Calculated properties

crystal & case & functional & remark & result \\
\hline
amorphous Ga-Zn-O with Ga:Zn = 2:1 & Zn atom (bonded to 4 O and 1 H; to 5 O without the defect; 2.00 Å from the defect) at an O vacancy holding one H (charge -1; as H on metal; the missing O was bonded to 2 Ga and 1 Zn; nearest metals Ga at 1.7 Å, Zn at 2.0 Å, Ga at 2.5 Å, Zn at 3.0 Å and Ga at 3.1 Å) & r2SCAN & not checked against measurements; a learned potential made the glass; metals trap two of the electrons; without the cell's charged background, about 0.2 eV higher per unit of positive charge; with the core hole its sign may differ & initial-state Zn 1s binding-energy shift (relative to its element's mean in the defect-free film) 0.25 eV; initial-state Zn 1s binding-energy shift (relative to the same atom without the defect) 0.07 eV \\
amorphous oxide with a metal composition of In:Ga:Zn = 1:3:2 & Ga atom (bonded to 4 O at 1.85 to 1.92 Å), defect-free, quenched sample 8 & LAK on r2SCAN geometries & such values missed their lab check; a learned potential made the glass & quadrupole coupling C_Q of ⁷¹Ga -16.7 MHz \\
capacitor stack at 0 V (film: wurtzite ZnO (0001), both electrodes: N-terminated WN (0001)) & 8 cation planes thick, NiAs-type WN strained to fit the film, abrupt single-domain model & LDA on r2SCAN+rVV10 geometries & the same calculation in r2SCAN+rVV10 missed its lab check; an electrode reconstructed; a band edge is near the Fermi level in r2SCAN+rVV10, so carriers may spill into the film; includes any change in the interface's bonding & change in the electron barrier on polarization switching (pointing away from the electrode minus toward it) -0.26 eV \\
surface reaction NH3* → NH2* + H* over Ru(10-15) at a Me-amd coverage of 2.4 per nm² & 1.69 nm² cell, Me-amd: N,N'-dimethylacetamidinate & rev-vdW-DF2 & this method missed its lab check on clean surfaces' barriers & activation barrier from the adsorbed reactant 1.13 eV; reverse activation barrier from the separately adsorbed products 1.58 eV \\
Ga_Si near the a-SiO2/a-InGaZnO4 interface & 5.7 Å into the amorphous SiO2 from interface 2, at a site bonded to 4 O & TASK & one site in one model; one charge is only metastable; the same calculation in HSE06 missed its lab check & transition level above valence band of amorphous InGaZnO4 (0/-1) -0.03 eV \\
monoclinic HfO2 & Zr-on-Hf substitution neighboring a S-on-O substitution, charge 0, on the O site with 3 Hf at 2.04 to 2.14 Å, atom: Zr with 6 O at 2.04 to 2.28 Å and 1 S at 2.55 Å, part of the defect & r2SCAN ΔSCF & such values missed their lab check, which had only other elements & core-level Zr 3d binding-energy shift (relative to Zr on Hf's site at charge 0) -0.15 eV; initial-state part of the Zr 3d shift (relative to Zr on Hf's site at charge 0) 0.04 eV; final-state (screening) part of the Zr 3d shift (relative to Zr on Hf's site at charge 0) -0.19 eV \\
an O vacancy with added 2 H near the interface of amorphous HfO2 on monolayer WS2 & 1.1 Å into the amorphous HfO2 from interface 1 & HSE06+D3(BJ) & one site in one model; the defect moves or rebonds away from this site; a lower structure may be missing; not checked against measurements & binding energy (positive if bound) relative to 2 free H atoms (charge +2 before and after) 4.59 eV; binding energy (positive if bound) relative to 2 free H atoms (Fermi level at the CBM of monolayer WS2) 4.59 eV \\
the reaction Al(C2H5)3* → Al(C2H5)2* + C2H5* on Al/Rh-terminated RhAl(110) precovered with 15.8 Rh per nm² & 1.01 nm² cell & harmonic transition-state theory on rev-vdW-DF2 & this method missed its lab check on clean surfaces' barriers; may be too fast, as any rise to the separated fragments isn't counted & log10 of the reaction probability per collision from the gas (300 °C) 0.0 \\